First-principles data

| Formula | Method | Remark | Resistivity ρ at 300 K (Kubo-Greenwood) [micro-ohm cm] |
|---|---|---|---|
| amorphous Ta56Au35Ti9 | DFT (r2SCAN) | a learned potential made the glass; some cells are partly ordered | 176 |
| amorphous Ni50Y50 (at.%) | DFT (r2SCAN) | a learned potential made the glass | 189 |